compound & space group & system & measured & theory & remark & result \\
\hline
ordered BaSn0.75Ge2.25 & Cm & - & - & r2SCAN+SOC & doubtful: it includes the strain energy of another functional's geometry & energy of formation -0.4 eV per atom \\
Ga6As5Sb & Pm & neutral gallium vacancy defect (Vac_Ga) (site 6 of 6), 48-atom host supercell, chemical potentials taken from the elemental phases & - & DFT (PBEsol) & doubtful & defect formation energy 2.5 eV \\
LaRuIrGa2(100) surface & I-4m2 & t_film = 4.4 Å & - & r2SCAN meta-GGA & - & theoretical band gap 0.0 eV \\
RhAsTe & Pca21 & - & RhAsTe (pyrite type, Pa-3): density = 8.66 g/cm³ (298 K, X-ray density) & HSE06 hybrid DFT & - & lattice constant a 6.154 Å; lattice constant b 6.166 Å; lattice constant c 6.157 Å; density 8.683 g/cm³; mean distance to the nearest neighbour 2.517 Å; shortest distance between two atoms 2.475 Å \\
Ta2Al & I41/amd & titanium dopant on a tantalum site (Ti_Ta) (next to 6 Al and 6 Ta), 1 of 16 replaced & - & rev-vdW-DF2 & doubtful: it includes the strain energy of another functional's geometry & substitution energy -0.4 eV \\
Mg2Cd3Se3Te2(11-20) surface & R3m & t_film = 8.8 Å & - & r2SCAN+rVV10 & - & theoretical band gap 2.1 eV \\
RbLiZnSe2 & I-4m2 & - & - & r2SCANh & - & theoretical widest gap near the Fermi level 3.041 eV; theoretical gap between filled and empty levels 3.041 eV \\
NbVC & C2/m & neutral vanadium-on-niobium antisite defect, simulation box of 36 atoms & - & r2SCAN meta-GGA & - & mean outward shift of the defect site's first shell of neighbours -0.042 Å; largest shift of a host atom 0.055 Å \\
RhIn2S4 & Imma & - & - & r2SCAN meta-GGA & - & lattice constant a 7.465 Å; lattice constant b 7.727 Å; lattice constant c 10.34 Å \\
NbCrTe5 & P21/m & - & - & DFT (PBEsol) & - & lattice constant a 9.799 Å; lattice constant b 3.702 Å; lattice constant c 11.17 Å; density 7.116 g/cm³; mean distance to the nearest neighbour 2.735 Å; β of the conventional cell 115.6 ° \\
Y5N(11-20) surface & R-3m & t_film = 3.5 Å & - & v2-sregTM & - & theoretical band gap 0.0 eV \\
Ta9Mo & C2/m & - & - & r2SCAN meta-GGA & - & density 16.13 g/cm³; mean distance to the nearest neighbour 2.814 Å; lattice constant a 13.55 Å; lattice constant b 4.650 Å; lattice constant c 5.688 Å; β of the conventional cell 97.84 ° \\
Hf4ZrS10 & C2/m & sheet, 2 layers & - & r2SCAN-L & - & ionization potential 6.5 eV \\
Ta4SnC2P(11-20) surface & P-6m2 & t_film = 8.1 Å & - & HSE06 hybrid DFT & - & density of states within about 0.2 eV of the Fermi level 0.367 states/eV per atom \\
SnPbSeTe & C2 & - & - & DFT-LDA & doubtful: it includes the strain energy of another functional's geometry & energy of mixing from Pb2SeTe and Sn2SeTe in the Pmm2 structure 4.281 meV/atom \\
Ga3NAsSb(100) surface & Imm2 & t_film = 5.6 Å & - & r2SCAN meta-GGA & - & mean distance to the nearest neighbour 2.245 Å; distance between the film's outermost nuclei 4.866 Å; shortest distance between two atoms 1.930 Å \\